DFT results

crystal  case  functional  remark  result
H-terminated Si(111) (one H per top Si atom) with 0.9 H per nm² replaced by I  reaction H(surface) + HI(g) → I(surface) + H2(g), simulation cell with a 1.15 nm² cross-section parallel to the surface  RPBE//r²SCAN+rVV10  r2SCAN+rVV10 missed its lab check on metals  avg. reaction energy, zero to current coverage -0.68 eV
pristine a-HfO$_{2}$ after substitution of S for 10.0 O/nm²  reaction O(surface) + H2S(g) → S(surface) + H2O(g), simulation cell with a 1.20 nm² cross-section parallel to the surface  HSE06//r²SCAN+rVV10  not checked against measurements; a rebuilt layer, which a real surface needn't reach; one patch of a glass that a learned potential made; the slab may be too thin  avg. reaction energy, zero to current coverage 0.47 eV; mean reaction energy between 7.5 nm⁻² and this coverage 0.87 eV
initially bare wurtzite ZnO(10-10), after replacing 4.5 O per nm² by 2 Br each  reaction O(surface) + 2 HBr(g) → 2 Br(surface) + H2O(g), 1.34 nm² cell  HSE06//r²SCAN+rVV10  not checked against measurements; a rebuilt layer, which a real surface needn't reach  avg. reaction energy, zero to current coverage -2.28 eV; mean reaction energy between 3.0 nm⁻² and this coverage -1.84 eV
initially clean Cu(111) after adsorption of 4.6 N atoms per nm²  reaction NH3(g) → N(surface) + 3/2 H2(g), simulation cell with a 0.66 nm² cross-section parallel to the surface  rev-vdW-DF2//r²SCAN+rVV10  r2SCAN+rVV10 missed its lab check; a rebuilt layer, which a real surface needn't reach  avg. reaction energy, zero to current coverage 1.99 eV
initially clean Mo(100) after adsorption of 10.1 F atoms per nm²  reaction HF(g) → F(surface) + 1/2 H2(g), simulation cell with a 0.79 nm² cross-section parallel to the surface  r²SCAN+rVV10  this method missed its lab check; r2SCAN+rVV10's magnetism here may be an artefact  avg. reaction energy, zero to current coverage -1.74 eV
initially bare Al(110), after adsorbing 6.7 Br per nm²  reaction Br(g) → Br(surface), 0.90 nm² cell  RPBE//r²SCAN+rVV10  r2SCAN+rVV10 missed its lab check  avg. reaction energy, zero to current coverage -2.74 eV
β-Si$_{3}$N$_{4}$(10$\bar{1}$0) after N → 3 Cl substitution at 2.3 sites/nm² on the clean surface  reaction N(surface) + 3 HCl(g) → 3 Cl(surface) + NH3(g), simulation cell with a 1.32 nm² cross-section parallel to the surface  HSE06//r²SCAN+rVV10  not checked against measurements; a rebuilt layer, which a real surface needn't reach  avg. reaction energy, zero to current coverage -4.59 eV; mean reaction energy between 1.5 nm⁻² and this coverage -2.95 eV
initially clean Ru(0001) after adsorption of 4.0 F atoms per nm²  reaction F(g) → F(surface), simulation cell with a 0.76 nm² cross-section parallel to the surface  RPBE//r²SCAN+rVV10  r2SCAN+rVV10 missed its lab check  avg. reaction energy, zero to current coverage -3.71 eV